First-principles data

According to RPBE, an O vacancy near the interface of SiO2 on Si-strained Si0.75Ge0.25(001) (2.0 Å into the amorphous SiO2 from interface 1, total charge 0, reaction: Si-Si + NH3 → Si-NH2 + H-Si) (remark: one path at one site in one model; an end point may not be fully relaxed; may include a change elsewhere in the stack; not checked against measurements) has an energy of the initial state relative to the neutral site alone and NH3 in the gas of 0.85 eV.